DFT results

crystal; space group; system; theory; result
TiGeO4; I-4m2; (001) biaxial strain, ε_∥ = +2%, ε_⊥ = 0; LDA; "E_strain 12.14 meV atom⁻¹; average in-plane normal stress (+ tensile, − compressive) 8.390 GPa"
lanthanum nickel oxide LaNiO4; P-1; -1% uniaxial strain parallel to [001]; PBEsol; "a 3.922 Å; cell parameter along the b axis 3.944 Å; lattice constant c 5.767 Å; density ρ 5.685 g/cm3; nearest-neighbor distance averaged over all atoms 1.775 Å; shortest bond length from La to its first coordination sphere 2.416 Å"
C40 vanadium disilicide; -; -; HSE06; DOS within ~0.2 eV of E_F 0.372 states/eV per atom
Mo-Sn compound Mo5Sn; P2/m; -; LDA; volume per atom 15.8 Å³ per atom
cesium mercury lead sulfide Cs2HgPbS4; C2; -; PBEsol; lowest zone-center optical phonon frequency (negative if imaginary) 32.30 cm-1
magnesium lanthanum nickel phosphide MgLaNi2P2; P-3m1; -; PBEsol; volume per atom 15.6 Å³ per atom
K4CaSnSe2Te2; Pm; with the lattice vectors of K4SnPbSe2Te2; HSE06; computed minimum direct energy gap 1.947 eV
ordered Mg0.25Cd0.75Se0.25Te0.75; Amm2; -; r2SCAN; volume per atom 33.2 Å³ per atom
Hf2Ta2CN3; P3m1; -; PBEsol; "lowest zone-center optical phonon frequency (negative if imaginary) 84.14 cm-1; ab-plane electron-phonon resistivity at 300 K 94.60 μΩ cm; c-axis electron-phonon resistivity at 300 K 19.71 μΩ cm; λ 0.619; electron mean free path (EMFP) at 300 K 3.734 nm"
Mg-Zr-Fe compound MgZrFe4; F-43m; -; SCAN; net spin moment 1.35 μ_B/atom
Pb3GeO6; R-3; -; LDA; formation energy per atom -1.43 eV/atom
CdGaAlSTeSe2; P1; -; PET-MAD-S 1.6+D3(BJ) (machine-learned potential); volume per atom 26.4 Å³ per atom